Computed values

When CaIn6Bi (space group Cmmm) is calculated with DFT-r2SCAN, the quadrupole coupling size (Bi) is 265 MHz and the highest NQR line (Bi) is 42.7 MHz.

We ran DFT-r2SCAN on YTaFe4 (space group F-43m) and found that its field gradient Vzz (Y) is 0.00 ×10²¹ V/m², its field gradient Vzz (Ta) is 0.00 ×10²¹ V/m², its field gradient Vzz (Fe) is -6.10 ×10²¹ V/m² and its field gradient's asymmetry (Fe) is 0.00.

When CmAs (space group Fm-3m) is calculated with r2SCAN+rVV10, the theoretical band gap is 0.0 eV.

When Pd5Te8Se2 (space group Cm) is calculated with r2SCAN+rVV10, the resistivity times mean free path along worst axis is 19.8 ×10⁻¹⁶ Ω m².

When bismuth magnesium titanate (space group P2_1/c) is calculated with DFT-r2SCAN, the field gradient Vzz (Bi) is -14.0 ×10²¹ V/m², the field gradient's asymmetry (Bi) is 0.26, the quadrupole coupling size (Bi) is 142 MHz, the highest NQR line (Bi) is 23.6 MHz, the field gradient Vzz (Mg) is -0.30 ×10²¹ V/m² and the field gradient's asymmetry (Mg) is 0.72.

When Fr2NaDyI6 (space group Fm-3m) is calculated with DFT-HSE06 (remark: 4f levels left out), the theoretical band gap is 4.2 eV.

When Sc4BiAsTe2 (space group P2/m) is calculated with DFT-r2SCAN, the formation energy is -1.3 eV/atom.

We ran DFT-r2SCAN on ytterbium selenite fluoride (space group P-1) and found that its hole mass (at 27° from the normal to the bc plane) is 1.4 m_e, its hole mass (at 19° from [1−1−1]) is 2.5 m_e and its hole mass (at 16° from [01−1]) is 9.9 m_e.

We ran DFT-r2SCAN on Sc5Zr4Ag (space group P4/mmm) and found that its nearest neighbours (Sc–Ag) is 2.99 Å, its nearest neighbours (Sc–Zr) is 3.18 Å and its nearest neighbours (Sc–Sc) is 3.23 Å.

We ran DFT-r2SCAN on CaIr4In2Ge4 (space group I-42m) and found that its mean Bader charge (Ca) is 1.46 e, its mean Bader charge (Ir) is -1.05 e, its mean Bader charge (In) is 0.68 e and its mean Bader charge (Ge) is 0.34 e.

We ran DFT-r2SCAN on Mg3Pd2Zn9 (space group Immm) and found that its plasma frequency is 5.86 eV, its rms Fermi velocity is 8.03 ×10⁵ m/s, its resistivity times mean free path is 12.6 ×10⁻¹⁶ Ω m², its lowest plasma frequency is 5.03 eV, its highest plasma frequency is 6.75 eV and its resistivity times mean free path along best axis is 10.1 ×10⁻¹⁶ Ω m².

When Cs3PdAu2Br9 (space group P-3m1) is calculated with r2SCAN+rVV10, the resistivity times mean free path along worst axis is 37.9 ×10⁻¹⁶ Ω m².

We ran r2SCAN+U on SrMn4F12 (space group Im-3m) and found that its volume is 15 Å³/atom.

We ran DFT-r2SCAN on SrAuZn2Al (space group Imm2) and found that its interband ε2 (0.5 eV) is 54, its interband ε2 (0.75 eV) is 23, its interband ε2 (1 eV) is 22, its interband ε2 (1.25 eV) is 33, its interband ε2 (1.5 eV) is 28 and its interband ε2 (2 eV) is 15.

We ran DFT-r2SCAN on Hf3Ni7 (space group P-1) and found that its states at the Fermi level per eV per atom of its element (Hf 5d) is 0.60 and its states at the Fermi level per eV per atom of its element (Ni 3d) is 0.44.

We ran DFT-r2SCAN on Ta5FeRu4 (space group P4/mmm) and found that its shear modulus is 90.3 GPa, its Young's modulus is 242 GPa, its Poisson ratio is 0.34, its density is 14.6 g/cm³, its hydrostatic bulk modulus is 250 GPa and its universal anisotropy index is 0.14.

When KTlV2Br8 (space group R-3) is calculated with r2SCAN+U+rVV10, the mean electron effective mass is 15.00 m_e.

When C11H7N (space group P2_1) is calculated with r2SCAN+rVV10, the mean electron effective mass is 4.00 m_e.

When TlHgZrF7 (space group Cmcm) is calculated with r2SCAN + spin-orbit coupling, the valence spin splitting is 0.00 meV, the valence spin splitting coefficient α is 0.00 eV Å, the conduction spin splitting is 0.00 meV and the conduction spin splitting coefficient α is 0.00 eV Å.

We ran r2SCAN+rVV10 on Ag2Sb3Te3Se2 (space group I4/mmm) and found that its band centre from the Fermi level (filled shells, Te 5s) is -11.54 eV, its electrons per atom (filled shells, Te 5p) is 4.2, its band centre from the Fermi level (filled shells, Te 5p) is -3.11 eV, its electrons per atom (filled shells, Se 4p) is 4.7 and its band centre from the Fermi level (filled shells, Se 4p) is -3.20 eV.

We ran DFT-r2SCAN on LaNi2Al9 (space group P6/mmm) and found that its absorption of a small sphere in water (400 to 700 nm) is 12 μm²/μm³ and its absorption of a small sphere in water (700 to 1350 nm) is 3.9 μm²/μm³.

When Y6ZnTe2 (space group Pnma) is calculated with r2SCAN+rVV10, the net magnetic moment is 0.0 μB/atom.

When Ba2Pt3ZnSi4 (space group P-4m2) is calculated with DFT-r2SCAN, the electrons per atom (filled shells, Si 3p) is 3.2 and the band centre from the Fermi level (filled shells, Si 3p) is -3.16 eV.

We ran DFT-r2SCAN on Pd2Cu (space group P6_3/mmc) and found that its absorption of a small sphere in water (400 to 700 nm) is 17 μm²/μm³ and its absorption of a small sphere in water (700 to 1350 nm) is 4.3 μm²/μm³.

When CsK4CuAs2 (space group P6_3/mmc) is calculated with r2SCAN+rVV10, the formation energy is -0.5 eV/atom.

We ran DFT-r2SCAN on CaMg3Ga (space group P21/m) and found that its permittivity at 633 nm (ε1) is -9.0 and its permittivity at 633 nm (ε2) is 27.

We ran r2SCAN+rVV10 on MgSnAsP (space group Cc) and found that its electron mass (at 5° from c) is 0.13 m_e, its electron mass (along b) is 0.14 m_e and its electron mass (at 5° from the normal to the bc plane) is 0.15 m_e.

When CeRhAsN (space group P4/nmm) is calculated with DFT-r2SCAN, the resistivity times mean free path along worst axis is 219 ×10⁻¹⁶ Ω m².

We ran r2SCAN+rVV10 on chalcopyrite LiInSe2 (space group I-42d) and found that its gap slope with pressure is 58.5 meV/GPa, its theoretical gap slope with log volume is -2.09 eV, its theoretical least direct gap slope with log volume is -2.09 eV and its hydrostatic bulk modulus is 35.7 GPa.

We ran r2SCAN+rVV10 on the 121Sb Mössbauer spectrum of NiPd3Sb12 (space group R-3) and found that its mean isomer shift against InSb is -1.60 mm/s.

We ran r2SCAN+rVV10 on C8H9CoNO6 (space group P-1) and found that its nearest neighbours (H–O) is 0.97 Å, its nearest neighbours (N–H) is 1.02 Å, its nearest neighbours (H–C) is 1.08 Å, its nearest neighbours (C–O) is 1.26 Å, its nearest neighbours (C–C) is 1.39 Å and its nearest neighbours (Co–O) is 2.04 Å.

When LaTiPt2Zn (space group I-4m2) is calculated with DFT-r2SCAN, the states at the Fermi level per eV per atom of its element (La 5d) is 0.92, the states at the Fermi level per eV per atom of its element (La 4f) is 0.11, the states at the Fermi level per eV per atom of its element (Ti 3d) is 2.06, the states at the Fermi level per eV per atom of its element (Pt 5d) is 0.24 and the states at the Fermi level per eV per atom of its element (Zn 3d) is 0.008.